Computed values

- ZrTiN2 [P-6m2], neutral N vacancy, 36-atom cell, from the pure elements: PET-OMat-S (machine-learned potential) energy of formation 3.08 eV
- ordered Sb2Se1.5Te1.5 [P-1], point defect V(Se)^{0} (3-fold site), relative to the pure elements, supercell of 30 atoms: PET-MAD-S 1.6+D3(BJ) (machine-learned potential) energy of formation 1.76 eV